* germanium diphosphide (GeP₂) [Pbam], at T = 600 K: r²SCAN+rVV10 wavenumber below which modes carry 50% of the heat in a polycrystal with 100 nm grains 94 cm-1, wavenumber below which modes carry 90% of the heat in a polycrystal with 100 nm grains 180 cm-1
* LaVO4 [I41/a], at 300 K: r2SCAN wavenumber below which modes carry 50% of the heat in a polycrystal with 100 nm grains 83 cm-1, wavenumber below which modes carry 90% of the heat in a polycrystal with 100 nm grains 300 cm-1
* Ba₃BAsS₇ [Pnma], at T = 300 K: r²SCAN+rVV10 wavenumber below which modes carry 50% of the heat in a polycrystal with 100 nm grains 34 cm-1, wavenumber below which modes carry 90% of the heat in a polycrystal with 100 nm grains 138 cm-1
* Ca₂BN₂Cl [Pnma], at T = 300 K: r2SCAN wavenumber below which modes carry 50% of the heat in a polycrystal with 100 nm grains 91 cm-1, wavenumber below which modes carry 90% of the heat in a polycrystal with 100 nm grains 217 cm-1
* Ca2MnFeO5 [Pnma], at 300 K: r²SCAN+U wavenumber below which modes carry 50% of the heat in a polycrystal with 100 nm grains 83 cm-1, wavenumber below which modes carry 90% of the heat in a polycrystal with 100 nm grains 300 cm-1
* K₂Ni(CO₃)₂·4H₂O [P2₁/c], at T = 300 K: r²SCAN+U+rVV10 wavenumber below which modes carry 50% of the heat in a polycrystal with 100 nm grains 48 cm-1, wavenumber below which modes carry 90% of the heat in a polycrystal with 100 nm grains 159 cm-1
* PbFCl-type praseodymium oxychloride [P4/nmm], at T = 600 K: r2SCAN wavenumber below which modes carry 50% of the heat in a polycrystal with 100 nm grains 96 cm-1, wavenumber below which modes carry 90% of the heat in a polycrystal with 100 nm grains 413 cm-1
* CuSi₂P₃ [Imm2], at T = 300 K: r2SCAN wavenumber below which modes carry 50% of the heat in a polycrystal with 100 nm grains 108 cm-1, wavenumber below which modes carry 90% of the heat in a polycrystal with 100 nm grains 207 cm-1
* MgGaAlO4 [P4122], at 300 K: r2SCAN wavenumber below which modes carry 50% of the heat in a polycrystal with 100 nm grains 122 cm-1, wavenumber below which modes carry 90% of the heat in a polycrystal with 100 nm grains 307 cm-1
* NaBaBi [P-62m], at 600 K: r²SCAN+rVV10 wavenumber below which modes carry 50% of the heat in a polycrystal with 100 nm grains 40 cm-1, wavenumber below which modes carry 90% of the heat in a polycrystal with 100 nm grains 63 cm-1
* LaGaOS₂ [Pca2₁], at T = 300 K: r2SCAN wavenumber below which modes carry 50% of the heat in a polycrystal with 100 nm grains 65 cm-1, wavenumber below which modes carry 90% of the heat in a polycrystal with 100 nm grains 285 cm-1
* gallium monoxide (GaO) [Immm], at T = 300 K: r2SCAN wavenumber below which modes carry 50% of the heat in a polycrystal with 100 nm grains 95 cm-1, wavenumber below which modes carry 90% of the heat in a polycrystal with 100 nm grains 390 cm-1